Computed values

α-cristobalite SiO$_{2}$(101) with a single-silanol density of 4.9 nm⁻², band of the antisymmetric deformation of CH3 bonded to C (2 modes per cell) at the reacting site after the step Hf-O-H* + ZnEt2 → Hf-O-ZnEt* + C2H6 (earlier: HfCl4 binds at O-H and loses Cl as HCl, then H2O replaces the grafted group's Cl with OH, releasing HCl (three times)), 1.6 nm² cell; r²SCAN+rVV10 (remark: not checked against measurements; the product may have lower forms); out-of-plane IR intensity per cell: 3.3 km/mol